First-principles data

formula  symmetry  system  theory  remark  result
amorphous SiO2 slab bearing 4.1 OH per square nanometer of surface  -  band of the O-H stretch of weakly hydrogen-bonded OH bonded to Si (the higher in wavenumber of 2 such; one mode per cell) at the reacting site before the step O-H* + O-MoCl4* → (O)2MoCl3* + HCl (earlier: MoCl5 binds at O-H and loses Cl as HCl), cell area 1.5 nm²  r2SCAN+rVV10  such values missed their lab check in r2SCAN+rVV10; one small patch, and a learned potential made the glass  wave number (harmonic) 3745 cm^-1; harmonic frequency with H replaced by D 2727 cm^-1
amorphous InGaZnO4 quenched at 3 K/ps  -  O atom (bonded to 1 In and 2 Ga; to 2 In and 1 Ga without the defect; 3.96 Å from the defect) at an O vacancy (charge +2; the missing O was bonded to 2 In, 1 Ga and 1 Zn; nearest metals Zn at 2.0 Å, In at 2.4 Å, Ga at 2.6 Å, In at 2.8 Å and Zn at 3.2 Å)  LAK on r2SCAN geometries  such values missed their lab check; a learned potential made the glass  ¹⁷O quadrupole coupling constant (C_Q) 3.24 MHz
e + TeCl(NH2) → Cl + Te(NH2)+ + 2e (dissociative ionization, gas phase)  -  -  r2SCAN-D4//ωB97X-D3(BJ)  not checked against measurements; a ground state's spin is unsure  thermochemical threshold Eth(0 K) 10.85 eV
Al3Ti  I4/mmm  interstitial Ti, D022 structure  r²SCAN  not checked against measurements; its lowest form is Ti on Al's site plus Al interstitial; uses lower magnetic states in which it wasn't relaxed  migration volume in the basal plane 4.1 Å3; ν* (Vineyard), ⊥ c 15 THz; unstable-mode frequency (magnitude) at the saddle point for a jump in the ab plane 3.2 THz
gas-phase EI fragmentation pathway SeO2F + e⁻ → SeO2 + F⁺ + 2e⁻  -  -  PBE0-D3(BJ)//ωB97X-D3(BJ)  not checked against measurements  thermochemical threshold Eth(0 K) 19.36 eV
Mo(C2H4)Cl3* → MoCl3* + C2H4* on Mo(110)  -  -  rev-vdW-DF2  this method puts whole depositions too far uphill  energy change of the surface reaction, each species adsorbed on its own 0.52 eV
gas-phase reaction HCOOH → HCO + OH  -  -  a collision-limit estimate on PBE0-D3(BJ) with Lindemann falloff  not checked against measurements  log k upper limit (base 10, k in s⁻¹) at 300 °C and 100 Pa N2 -27.1
WC  P-6m2  Mn_{W} defect  RPBE on r2SCAN geometries  not checked against measurements  E_sol(Mn), μ_Mn = E_bulk(Mn), μ_W = E_bulk(W) 1.10 eV